{"formula": "iridium", "sg": "Fm-3m", "case": "N in an interstitial position (N_i), most stable site, N next to 4 Ir", "xc": "r2SCAN", "N LVM energy (lowest of 3 modes, fixed host) [meV]": 90, "intermediate ħω of the three localized N modes in a rigid host lattice [meV]": 90, "highest vibrational mode energy ħω of N (host atoms fixed) [meV]": 90}
{"formula": "Ru", "sg": "P63/mmc", "case": "N migration by the interstitial mechanism, at the highest saddle for diffusion along [001], N next to 3 Ru", "xc": "r2SCAN", "vibrational quantum of N for the lower of two modes orthogonal to the reaction coordinate (rigid host) [meV]": 100, "upper local-mode energy ħω_⊥ of nitrogen transverse to the path (frozen host) [meV]": 100}
{"formula": "rhodium aluminide", "sg": "Pm-3m", "case": "N in an interstitial position (N_i), another low site, N next to 2 Al and 4 Rh, 1.49 Å from the nearest ideal Al site", "xc": "r2SCAN", "N LVM energy (lowest of 3 modes, fixed host) [meV]": 32, "intermediate ħω of the three localized N modes in a rigid host lattice [meV]": 53, "highest vibrational mode energy ħω of N (host atoms fixed) [meV]": 112}
{"formula": "cobalt", "sg": "P63/mmc", "case": "N_i migration, ferromagnetic, at the highest saddle for diffusion in three dimensions, N next to 4 Co", "xc": "RPBE", "vibrational quantum of N for the lower of two modes orthogonal to the reaction coordinate (rigid host) [meV]": 81, "upper local-mode energy ħω_⊥ of nitrogen transverse to the path (frozen host) [meV]": 89}